Computed values

crystal & space group & theory & result \\
\hline
BiMn(BO3)2 & P-1, No. 2 & r2SCAN+U & electron effective mass m_n* (density of states) 2.5 m_e; N_C (300 K) 1e+20 cm⁻³; spacing of the two lowest conduction bands in the spin channel of the CBM 1.98 eV; m_h* 1.6 m_e; hole density-of-states effective mass 1.9 m_e; hole effective density of states (Nv) at 300 K 6.8e+19 cm⁻³ \\
ScZr5Zn4 & P4/mmm, No. 123 & DFT (r2SCAN) & Zr–Zn nearest-neighbor distance 2.87 Å; Sc–Zr nearest-neighbor distance 3.21 Å \\